Simulation summary

SiBr₂ adsorbed on the Mo(110) surface by detailed balance with unit sticking on rev-vdW-DF2 (remark: this method missed its lab check on binding energies; some starts fell apart, so it may be short-lived) => common logarithm of the desorption rate coefficient k_des in s⁻¹ at 200 °C -17.5, common logarithm of the desorption rate coefficient k_des in s⁻¹ at 300 °C -11.6, common logarithm of the desorption rate coefficient k_des in s⁻¹ at 400 °C -7.4